DFT results

Compound & Symmetry & System & Method & Mean width of the phonons, as a share of their frequency, at 300 K by the Boltzmann equation in r2SCAN [%] \\
\hline
orthorhombic Sc2SnTe4 & Pnma & temperature: 300 & Boltzmann equation in r²SCAN+rVV10 & 9.89 \\